Computed values

With r²SCAN on r²SCAN+rVV10 geometries, we obtain for a surface W atom (bonded to 10 W, and to Al of the adsorbate; level with the adsorbate-free surface's top heavy atom; W-W 2.64 to 3.30 Å, W-adsorbate Al 2.70 Å; one of 2 alike) beside the adsorbed product of the step AlMe3 → AlMe2* + Me* on clean W(110) surface (surface coverage 0.88 nm⁻²) (remark: the product may have lower forms) a Bader charge on W in the ground state of -0.40 e and a final-state Bader charge of W, including the core-hole charge of -1.01 e.